Calculated properties

According to r2SCAN+rVV10, the reaction O-H* + MoCl5 → O-MoCl4* + HCl at a full inhibitor layer of (dimethylamino)dimethyl(octyl)silane (bound by SiMe2(nOct)(NMe2) + H* → SiC10H23* + C2H7N; 2.8 per nm²), less one molecule per cell, on amorphous SiO2 with 4.1 OH per nm² (1.45 nm² cell) (remark: one patch of a glass that a learned potential made; the reference layer relaxed to a lower form; the slab has a lower form) has a H–Cl distance between the reacting atoms in the transition state of 1.57 Å, a Mo–O distance between the reacting atoms in the transition state of 1.91 Å, a shortest reacting O–H distance at the TS (of 3) of 0.98 Å, a longest reacting O–H distance at the TS (of 3) of 1.81 Å and a Mo–Cl distance between the reacting atoms in the transition state of 2.63 Å.
According to optB88-vdW//r2SCAN+rVV10, Si3H8 adsorbed on amorphous HfO2 with 6.7 OH per nm² (1.19 nm² cell) (remark: not checked against measurements; one patch of a glass that a learned potential made) has an energy change on adsorption of the intact molecule (negative if bound) of -0.88 eV.
According to transition-state theory on rev-vdW-DF2//r2SCAN+rVV10, tetrakis(dimethylamido)zirconium adsorbed on a full inhibitor layer of butanethiol (bound by BuSH + OH* → C4H9S* + H2O; 3.0 per nm²), less one molecule per cell, on hydroxylated monoclinic ZrO2(-111), with 4.5 bridging OH per nm² (1.33 nm² cell, gas at 10 Pa) (remark: not checked against measurements; it binds more strongly between the inhibitors; with estimated vibrations) has a common logarithm of the fraction of sites occupied by the intact molecule at equilibrium at 250 °C, disregarding reactions of -11.1.
At the r2SCAN+rVV10 level, bis(acetylacetonato)dicarbonylruthenium adsorbed on a full inhibitor layer of aniline (bound by aniline → C6H6N* + ½ H2; 5.4 per nm²), less one molecule per cell, on bare Cu(111) (1.48 nm² cell) (remark: not checked against measurements) shows an energy change on adsorption of the intact molecule (negative if bound) of -0.56 eV.
According to optB88-vdW//r2SCAN+rVV10, tris(dimethylamino)silane adsorbed on a full inhibitor layer of butanethiol (bound by BuSH → C4H9S* + ½ H2; 5.7 per nm²), less one molecule per cell, on Ru (0001), bare (supercell area of 1.57 nm²) (remark: not checked against measurements) has an energy change on adsorption of the intact molecule (negative if bound) of -0.82 eV.
At the transition-state theory on HSE06-D3(BJ)//r2SCAN+rVV10 level, the reaction O-H* + Hf(NMe2)4 → O-Hf(NMe2)3* + HNMe2 (Hf(NMe2)4 = tetrakis(dimethylamido)hafnium) on hydroxylated rutile SnO$_{2}$(110) (4.7 terminal and 4.7 bridging OH per nm²) (at a gas pressure of 10 Pa, in a 1.29 nm² simulation cell) (remark: r2SCAN+rVV10 missed its lab check on sticking probabilities; a lower, reacted state exists; an upper limit; no saddle was found; sensitive to the slab's thickness) shows a base-10 logarithm of the reactive sticking coefficient, 250 °C of 0.0.
At the r2SCAN+rVV10 level, the reaction Ge2H6 → GeH2(GeH3)* + H* (opening one of the surface's Si-Si bonds) on Si(110) at 1 ML H coverage (one H on every top-layer Si) (supercell area of 1.25 nm²) (remark: not checked against measurements; other bonds change too) shows a reaction energy to the adsorbed products, relative to the separated reactants of 0.64 eV.
At the RPBE//r2SCAN+rVV10 level, tetraisopropoxohafnium adsorbed on Co (0001), bare (supercell area of 1.47 nm²) (remark: not checked against measurements) shows an energy change on adsorption of the intact molecule (negative if bound) of 1.14 eV.